Calculated properties

When the point defect Tc_Ge in argutite (GeO2) (charge 0, spin 3/2, about D2h symmetry, nucleus: Ge with 6 O at 1.88 to 1.90 Å, 3.45 Å from the atom with the most spin, mean of 4 alike) is calculated with DD-PBE0 on HSE06 geometries, the germanium-73 quadrupole coupling constant (QCC) is 15.8 MHz and the integrated spin magnetization in the atom's Voronoi volume is 0.004 electrons.
We ran r2SCAN on HSE06 geometries on Ge on Si's site next to S on O's site in α-quartz SiO2 [P3221] (charge -1, spin 1/2, about C1 symmetry, nucleus: Ge with 3 O at 1.81 to 1.84 Å and 1 S at 2.39 Å, part of the defect and with the most spin) (remark: a lower, rearranged state exists; the sign means little, as η is near 1) and found that its germanium-73 quadrupole coupling constant (QCC) is 37.9 MHz.
We ran DFT-HSE06 on a nearest-neighbor Ge_Al–Ti_Al pair in 2H-AlN (charge +1, spin 1/2, about Cs symmetry, nucleus: Ge with 4 N at 1.86 to 1.89 Å, part of the defect, 3.24 Å from the atom with the most spin) and found that its germanium-73 quadrupole coupling constant (QCC) is 10.1 MHz, its EFG asymmetry parameter η is 0.85, its integrated spin magnetization in the atom's Voronoi volume is 0.011 electrons, its integrated s spin density inside the atomic PAW sphere is 0.005 electrons and its site-projected net spin of p character (PAW sphere) is 0.006 electrons.